Simulation summary

According to r2SCAN ΔSCF on r2SCAN+rVV10 geometries, a Cl atom (in Cl3HW; bonded to W; Cl-W 2.32 Å; one of 2 alike) of the adsorbed product of the step O-WCl4* + AlHMe2 → O-WHCl3* + AlMe2Cl (earlier: WCl5 binds at O-H and loses Cl as HCl) on α-cristobalite SiO2(101) slab with single (Q3) silanols at a coverage of 4.9 nm⁻² (surface coverage 0.61 nm⁻²) (remark: its lab check passed, but had no case like this; the product may have lower forms) has a Cl 2p3/2 BE (vs. E_vac of the adsorbate-free surface, one-point calibration to experiment) of 204.14 eV. According to HSE06 ΔSCF on r2SCAN+rVV10 geometries, a Cl atom (bonded to Cl, and to Ga of the surface) of intact adsorbed Cl2 on clean In0.5Ga0.5As(110) slab (surface coverage 0.69 nm⁻²) (remark: its lab check passed, but had no case like this; the alloy is an ordered stand-in; at best metastable, as a reacted form is lower; less sure, as electrons probably drifted into a level that the hole pulls down) has a Cl 2p3/2 BE (vs. E_vac of the adsorbate-free surface, one-point calibration to experiment) of 203.91 eV. According to PBEsol ΔSCF on r2SCAN+rVV10 geometries, a Cl atom (bonded to Cu of the surface) of reacted SiMe3Cl (split into C3H9Si (on Cu and O) and Cl (on Cu)) on clean Cu2O(111) slab (surface coverage 0.81 nm⁻²) (remark: its lab check passed, but had no case like this; another termination may be more stable; the surface is metastable, as it has a lower form; includes a rearrangement of the slab; other products may be lower) has a Cl 2p3/2 BE (vs. E_vac of the adsorbate-free surface, one-point calibration to experiment) of 203.20 eV. At the r2SCAN ΔSCF on r2SCAN+rVV10 geometries level, a Cl atom (bonded to Sn, and to Hf of the surface) of intact adsorbed SnCl4 on OH-terminated amorphous HfO2 (6.7 OH nm⁻²) (surface coverage 0.84 nm⁻²) (remark: its lab check passed, but had no case like this; one small patch, and a learned potential made the glass) shows a Cl 2p3/2 BE (vs. E_vac of the adsorbate-free surface, one-point calibration to experiment) of 203.21 eV. At the r2SCAN ΔSCF on r2SCAN+rVV10 geometries level, a Cl atom (bonded to Al, and to Ir of the surface) of intact adsorbed AlMeCl2 on Ir(111) with a quarter monolayer of O adsorbed at fcc hollows in a (2×2) pattern (surface coverage 0.98 nm⁻²) (remark: its lab check passed, but had no case like this; at best metastable, as a reacted form is lower) shows a BE(Cl 2p3/2) relative to the Fermi edge with single-line experimental calibration of 198.37 eV. According to RPBE ΔSCF on r2SCAN+rVV10 geometries, a Cl atom (bonded to P; one of 2 alike) of intact adsorbed PCl3 on clean Rh(111) (surface coverage 1.01 nm⁻²) (remark: its lab check passed, but had no case like this; at best metastable, as a reacted form is lower) has a BE(Cl 2p3/2) relative to the Fermi edge with single-line experimental calibration of 199.13 eV. According to HSE06 ΔSCF on r2SCAN+rVV10 geometries, a Cl atom (in Cl3Si; bonded to Si; one of 3 alike) of the adsorbed product of the step Si-H* + SiCl4 → Si-SiCl3* + HCl on Si0.5Ge0.5(100)-(2×1), with one H on each dimer atom (coverage 0.82 per nm²) (remark: its lab check passed, but had no case like this; one random arrangement of the alloy; the product may have lower forms) has a Cl 2p3/2 BE (vs. E_vac of the adsorbate-free surface, one-point calibration to experiment) of 204.39 eV. According to HSE06 ΔSCF on r2SCAN+rVV10 geometries, a Cl atom (bonded to 2 In of the surface) of reacted SiMe3Cl (split into C3H9Si (on O) and Cl (on In)) on hydroxylated bixbyite In2O3(111), with 3.4 bridging OH per nm² (coverage 0.56 per nm²) (remark: its lab check passed, but had no case like this; other products may be lower) has a Cl 2p3/2 BE (vs. E_vac of the adsorbate-free surface, one-point calibration to experiment) of 202.32 eV. At the HSE06 ΔSCF on r2SCAN+rVV10 geometries level, a Cl atom (bonded to Ti, and to Ge of the surface) of intact adsorbed TiCl4 on bare (100)-oriented germanium surface with asymmetric dimers in a primitive (2×2) pattern (surface coverage 0.78 nm⁻²) (remark: its lab check passed, but had no case like this) shows a Cl 2p3/2 BE (vs. E_vac of the adsorbate-free surface, one-point calibration to experiment) of 203.77 eV. According to PBEsol ΔSCF on r2SCAN+rVV10 geometries, a Cl atom (bonded to 3 W of the surface; one of 2 alike) of reacted WCl6 (split into Cl4W (on W) and 2 × Cl (on W)) on clean W(110) (surface coverage 0.88 nm⁻²) (remark: its lab check passed, but had no case like this; other products may be lower) has a BE(Cl 2p3/2) relative to the Fermi edge with single-line experimental calibration of 199.62 eV. According to HSE06 ΔSCF on r2SCAN+rVV10 geometries, a Cl atom (bonded to B) of intact adsorbed BCl3 on AlN(10-10) fully covered with Al-NH2 and N-H groups (one NH2 per top Al, one H per top N) (surface coverage 1.08 nm⁻²) (remark: its lab check passed, but had no case like this) has a Cl 2p3/2 BE (vs. E_vac of the adsorbate-free surface, one-point calibration to experiment) of 203.25 eV. According to HSE06 ΔSCF on r2SCAN+rVV10 geometries, a Cl atom (bonded to Mo; one of 2 alike) of intact adsorbed MoOCl4 on bare anatase TiO2(101) (coverage 0.86 per nm²) (remark: its lab check passed, but had no case like this; partly dissociated, with a bond stretched by over 18%; at best metastable, as a reacted form is lower; less sure, as electrons probably drifted into a level that the hole pulls down) has a Cl 2p3/2 BE (vs. E_vac of the adsorbate-free surface, one-point calibration to experiment) of 204.11 eV.